Q: What does transition-state theory on rev-vdW-DF2//r2SCAN+rVV10 give for N2H4 adsorbed on a full inhibitor layer of acetic acid (bound by AcOH + OH* → C2H3O2* + H2O; 0.7 per nm²) on methylated a-SiO2 slab modeling SiOCH, bearing 2.8 Si-CH3 groups and 1.4 OH groups per nm² (supercell area 1.45 nm², p_gas = 10 Pa) (remark: r2SCAN+rVV10 missed its lab check on layers' densities and losses; one patch of a glass that a learned potential made; the slab may have a lower form)?
A: The base-10 logarithm of the equilibrium fractional coverage of the intact adsorbate at 250 °C, without reactions is -8.7.

Q: What does transition-state theory on rev-vdW-DF2//r2SCAN+rVV10 give for the reaction O-H* + HfCl4 → O-HfCl3* + HCl at a full inhibitor layer of (dimethylamino)trimethylsilane (bound by SiMe3(NMe2) + H* → SiC3H9* + C2H7N; 2.8 per nm²) on wz-CoO(0001) with 5.7 bridging OH nm⁻², as a model of the native oxide on cobalt (supercell area 1.40 nm², p_gas = 10 Pa) (remark: not checked against measurements; from a constrained structure, not a true saddle; the inhibitors move aside, over an unknown barrier; the top may be a constrained point on the way into the layer; this method nearly closes the oxide's gap; with estimated vibrations)?
A: The decadic logarithm of the rate coefficient in s⁻¹ for reaction out of the adsorbed state at 250 °C is -4.6.

Task: estimate the transition-state theory on r2SCAN+rVV10 result for the reaction HfCl4 → HfCl3* + Cl* at a full inhibitor layer of ethanol (bound by EtOH → C2H5O* + ½ H2; 6.7 per nm²) on bare TiN(100) (1.78 nm² cell, gas at 10 Pa) (remark: not checked against measurements; from a constrained structure, not a true saddle; the top is only an upper limit; the top may be a constrained point on the way into the layer; with estimated vibrations).
Answer: log10 of the site-normalised net rate (s⁻¹) at 150 °C, parallel reactions not considered -8.5, log10 of the site-normalised net rate (s⁻¹) at 250 °C, parallel reactions not considered -7.1 and log10 of the site-normalised net rate (s⁻¹) at 350 °C, parallel reactions not considered -6.2

Task: estimate the r2SCAN+rVV10 result for the reaction MoOF4 → MoF4* + O* at a full inhibitor layer of butanethiol (bound by BuSH → C4H9S* + ½ H2; 6.1 per nm²) on clean tungsten (110) surface (A = 1.48 nm² per cell) (remark: not checked against measurements; the inhibitors move aside, over an unknown barrier).
Answer: reaction energy from the separated reactants to the adsorbed products -2.27 eV

Task: estimate the optB88-vdW//r2SCAN+rVV10 result for the reaction C4H9S* + H* → BuSH at a full inhibitor layer of butanethiol (bound by BuSH + NH2* → C4H9S* + NH3; 3.8 per nm²) on monoclinic HfO2(001) after amination to coverages of 3.8 nm⁻² bridging NH2 and 3.8 nm⁻² bridging OH (A = 1.06 nm² per cell) (remark: r2SCAN+rVV10 missed its lab check on layers' densities and losses; a lower path may exist; the slab has a lower form).
Answer: barrier height 0.93 eV

Task: estimate the r2SCAN+rVV10 result for tetrakis(dimethylamido)hafnium adsorbed on a full inhibitor layer of aniline (bound by aniline → C6H6N* + ½ H2; 3.7 per nm²), less one molecule per cell, on bare Cu(110) (1.08 nm² cell).
Answer: shortest distance from the molecule's N to the surface's Cu 2.10 Å, d_min(Hf_molecule–N_inhibitor) 2.41 Å, precursor Hf height above the top non-hydrogen atom of the undisturbed layer -1.4 Å and sum of the Bader net atomic charges over the adsorbed molecule 0.08 e

Q: What does HSE06-D3(BJ)//r2SCAN+rVV10 give for the reaction Si-H* + Mo(PhEt)2 → Si-Mo(PhEt)(PhEt·H)* (Mo(PhEt)2 = bis(ethylbenzene)molybdenum) on H-terminated 4H-SiC(0001) (one H per surface Si atom) (A = 0.98 nm² per cell) (remark: r2SCAN+rVV10 missed its lab check on barriers; a higher saddle may lie on the way; a lower path may exist; crowded by its periodic images; on the hexagonally stacked one of this polytype's two terraces; other bonds change too)?
A: The barrier height measured from the adsorbed state is 3.00 eV.

Task: estimate the transition-state theory on optB88-vdW//r2SCAN+rVV10 result for the reaction Ru(C5H5)* + H2 → RuH* + CpH on AlN(0001), with NH2 on three in four of the top Al atoms and NH3 on the rest, carrying the product of N-H* + RuCp2 → N-Ru(C5H5)* + CpH (supercell area 1.00 nm², p_gas = 10 Pa) (remark: not checked against measurements; a structure isn't fully relaxed; an approximate top, which may be no true saddle; the polar slab has an unscreened field; the reference surface relaxed to a lower form; the saddle covers only part of the step).
Answer: Arrhenius activation energy at 250 °C, relative to the adsorbed state 1.67 eV, decadic logarithm of the rate coefficient in s⁻¹ for reaction out of the adsorbed state at 250 °C -5.4, lg(k_rev/s⁻¹), T = 250 °C 8.8 and log10 of the site-normalized forward reaction rate in s⁻¹ at 250 °C, treating the reaction as irreversible -12.7

Q: What does transition-state theory on rev-vdW-DF2//r2SCAN+rVV10 (no better than guessing on published processes) give for the initial uptake of tricarbonyl(trimethylenemethane)ruthenium with no inhibitor on bare CoSi2(111), ending in a Si-Co-Si trilayer versus amorphous SiO2 with 4.1 OH per nm² (p_precursor = 10 Pa) (remark: this method missed its lab check on sticking probabilities; first steps on ideal surfaces, not a film's selectivity; one patch of a glass that a learned potential made; the reference surface relaxed to a lower form; the slab has a lower form; this approach missed its lab check on selectivity; uptake on CoSi2(111) may be too high)?
A: The log₁₀(r(CoSi2(111))/r(SiO2)), T = 150 °C is 8.7.

Task: estimate the r2SCAN+rVV10 result for MoO2Cl2 adsorbed on a full inhibitor layer of hexanethiol (bound by HexSH → C6H13S* + ½ H2; 5.9 per nm²), less one molecule per cell, on bare Mo(110) (1.54 nm² cell) (remark: it binds more strongly between the inhibitors; the adsorbed precursor is ionized, so this holds only at about one per cell; the reference layer relaxed to a lower form).
Answer: d_min(O_molecule–H_inhibitor) 2.39 Å, precursor Mo height above the top non-hydrogen atom of the undisturbed layer 1.3 Å and sum of the Bader net atomic charges over the adsorbed molecule -0.46 e

Q: What does RPBE//r2SCAN+rVV10 give for the reaction HfCl4 → HfCl3* + Cl* on bare RuO2(110) (1.18 nm² cell) (remark: not checked against measurements; its electronic state is in doubt; r2SCAN+rVV10's magnetism here may be an artefact)?
A: The reaction energy from the separated reactants to the adsorbed products is -1.82 eV.

Q: What does transition-state theory on r2SCAN+rVV10 give for MoO2Cl2 adsorbed on a full inhibitor layer of butylphosphonic acid (bound by BuPO3H2 → PC4H10O3* + ½ H2; 4.8 per nm²), less one molecule per cell, on clean platinum (111) surface (A = 1.67 nm² per cell) (remark: not checked against measurements; the reference layer relaxed to a lower form; with estimated vibrations)?
A: The Arrhenius activation energy E_a,des for desorption of the intact molecule, T = 400 °C is 1.72 eV, the log10 of the attempt frequency for molecular desorption in s⁻¹ at 400 °C is 17.4, the log10 of the molecular desorption rate constant in s⁻¹ at 250 °C is 0.8, the log10 of the molecular desorption rate constant in s⁻¹ at 400 °C is 4.5 and the log10 of the molecular desorption rate constant in s⁻¹ at 550 °C is 6.9.